Calculated properties

Calculations on Ni8As (I4/mmm) with r²SCAN yield an energy of formation of -0.04 eV per atom. With r²SCAN, we obtain for Sr2FeIrO6 (P-1) an energy of formation of -2.09 eV per atom. With r2SCAN+D4, we obtain for SiS (Cmc21) an energy of formation of -0.49 eV per atom. Calculations on Ti2CrB2 (P4/mbm) with r²SCAN yield an energy of formation of -0.67 eV per atom.